Simulation summary

epsilon-InSe in P-6m2, freestanding sheet, 3-layer stack by PBE+D3(BJ) -> mean nearest-neighbour distance 2.661 Å, geometric thickness (center to center of the outermost atoms) 21.99 Å, average interlayer distance d 8.306 Å
RuNi intermetallic in P4/mmm by SevenNet-l3i5 (machine-learned potential) -> volume 12 A^3/atom
gallium vanadium carbide (GaVC2) in P63mc by PBEsol (remark: without LO-TO splitting) -> highest-frequency Γ mode without LO–TO splitting 834 1/cm
NaH in I4/mmm, under +1% of biaxial strain in the (001) plane by WC -> computed largest E_g near the Fermi energy 3.596 eV, computed E_gap (HOMO-LUMO) 3.596 eV